With DFT-HSE06, we obtain for a germanium dangling bond back-bonded to three germanium atoms near the interface of GeO₂ with Ge(001) (model #2) (Ge side of interface 1, d = 2.3 Å) (remark: one site in one model; one charge is only metastable; this method failed its lab check on Si and SiC) a thermodynamic transition level ε(+1/0) relative to the Ge valence band maximum of -0.24 eV, a separation of the Ge conduction-band bottom from the +1/0 charge-state transition level, E_CBM − ε of 0.90 eV, a trap energy ET − EV for the +1/0 transition, with respect to the a-GeO₂ valence band of 3.00 eV, an E_CBM(a-GeO₂) − ε(+1/0) of 2.19 eV, a thermodynamic transition level ε(0/-1) relative to the Ge valence band maximum of -0.02 eV and a separation of the Ge conduction-band bottom from the 0/-1 charge-state transition level, E_CBM − ε of 0.68 eV.

With DFT-HSE06, we obtain for a Ge dangling bond (backed by two Ge and one O) near the interface of Al2O3 on Ge(001) (0.2 Å into the Ge from interface 2, the lower (001) face of Ge against Al2O3) (remark: one site in one model; a metastable level; this method failed its lab check on Si and SiC) a thermodynamic transition level ε(+1/0) relative to the Ge valence band maximum of 0.36 eV and a thermodynamic transition level ε(0/-1) relative to the Ge valence band maximum of 0.15 eV.